Calculated properties

1. Al5As3S3 (P21): r2SCAN+rVV10 net magnetic moment 0.0 μB per atom
2. Ge3HfMgO9 (R-3), neutral O vacancy (VO): r2SCAN meta-GGA change of the net moment by a vacancy 0.00 μB
3. Sr9Sn3O2 (P-3m1): r2SCAN meta-GGA shear modulus 32 GPa, Young's modulus 76 GPa
4. CuO5V2 (P1): r2SCAN meta-GGA formation energy -2.2 eV per atom